Computed values

[DFT-HSE06] CdSn₂₇O₄₂ (space group R3): theoretical E_g^SOC = 2.80 eV
[r2SCANh] In₁₃Ga₁₄Sn₂P₂₇ (space group R3): theoretical E_g^SOC = 1.38 eV, mass per unit volume = 4.54 g/cm³, energy relative to competing phases = 64 meV per atom
[r2SCANh] Hf₁₅Ti₇RuWO₄₈ (space group Cmm2): theoretical E_g^SOC = 1.46 eV, mass per unit volume = 7.98 g/cm³, energy relative to competing phases = 64 meV per atom
[DFT-HSE06] KLiSn2O2F6 (space group Pnma): theoretical E_g^SOC = 4.86 eV, energy relative to competing phases = 98 meV per atom
[DFT-HSE06] Zn₁₅PtHf₁₆O₄₈ (space group P1): theoretical E_g^SOC = 3.53 eV, mass per unit volume = 8.53 g/cm³, energy relative to competing phases = 94 meV per atom
[DFT-HSE06] BiMg₁₆Zr₇O₃₂ (space group P2/m): theoretical E_g^SOC = 1.51 eV
[r2SCANh] TlCu₁₈In₈Ga₉O₃₆ (space group P-3m1): theoretical E_g^SOC = 1.46 eV, mass per unit volume = 6.54 g/cm³, energy relative to competing phases = 77 meV per atom
[r2SCANh] Cd16Be3SnS20 (space group I-4): theoretical E_g^SOC = 1.29 eV, mass per unit volume = 4.56 g/cm³, energy relative to competing phases = 59 meV per atom
[DFT-r2SCAN] K8Ba8IrNb7S32 (space group Pm): theoretical E_g^SOC = 1.08 eV
[HSEsol] Zn₂₃Be₈SnTe₃₂ (space group P-42m): theoretical E_g^SOC = 1.43 eV, mass per unit volume = 5.60 g/cm³, energy relative to competing phases = 40 meV per atom
[DFT-HSE06] Ba₁₆TiOsW₆O₄₀ (space group Cm): theoretical E_g^SOC = 1.74 eV
[HSEsol] Ba₁₆CuAl₆NbSb₈S₄₀ (space group P1): theoretical E_g^SOC = 1.67 eV, mass per unit volume = 4.18 g/cm³, energy relative to competing phases = 18 meV per atom
[DFT-HSE06] Bi₁₂AuTa₃O₂₈ (space group P1): theoretical E_g^SOC = 1.82 eV, mass per unit volume = 9.35 g/cm³, energy relative to competing phases = 51 meV per atom
[DFT-HSE06] Sr₂₇O₂₆Te (space group Fm-3m): theoretical E_g^SOC = 3.78 eV
[DFT-HSE06] Pr₈CoV₃O₁₆(AsO₄)₄ (space group Cm) (remark: 4f levels left out): theoretical E_g^SOC = 2.83 eV
[r2SCANh] Zn₂₃SnMo₈N₃₂ (space group Cm): theoretical E_g^SOC = 1.55 eV, mass per unit volume = 6.01 g/cm³, energy relative to competing phases = 33 meV per atom
[r2SCANh] Sr₁₆W₇PoO₄₀ (space group P1): theoretical E_g^SOC = 3.67 eV, mass per unit volume = 6.60 g/cm³, energy relative to competing phases = 14 meV per atom
[HSEsol] Cs₂₄PdTh₁₂Se₃₅ (space group Cm): theoretical E_g^SOC = 2.13 eV, mass per unit volume = 5.53 g/cm³, energy relative to competing phases = 25 meV per atom
[DFT-HSE06] PbHf₇O₁₆ (space group P1): theoretical E_g^SOC = 3.85 eV
[r2SCAN+U+rVV10] Mn₁₃Si₂I₂₄ (space group P-3): theoretical E_g^SOC = 1.31 eV
[B3LYP] Ca₁₅Sn₁₆RuO₄₈ (space group R3): theoretical E_g^SOC = 2.52 eV, mass per unit volume = 5.15 g/cm³, energy relative to competing phases = 17 meV per atom
[DFT-HSE06] ordered K₁.₇₅Na₀.₂₅Sn₂O₃ (space group R32): theoretical E_g^SOC = 1.71 eV, mass per unit volume = 4.03 g/cm³, energy relative to competing phases = 26 meV per atom
[DFT-HSE06] Gd₇ZrTa₈O₃₂ (space group C2): theoretical E_g^SOC = 0.70 eV
[DFT-HSE06] ordered In₀.₈₇₅Al₀.₁₂₅As (space group F-43m): theoretical E_g^SOC = 0.58 eV
[HSEsol] Mg₃Be₈SnTe₁₂ (space group P1): theoretical E_g^SOC = 0.99 eV, mass per unit volume = 4.87 g/cm³, energy relative to competing phases = 91 meV per atom
[HSEsol] Sc23RhTe12S24 (space group Pmm2): theoretical E_g^SOC = 1.41 eV, mass per unit volume = 3.94 g/cm³, energy relative to competing phases = 67 meV per atom
[DFT-HSE06] Ba₁₈Y₁₁BiMo₆O₅₄ (space group P-1): theoretical E_g^SOC = 0.93 eV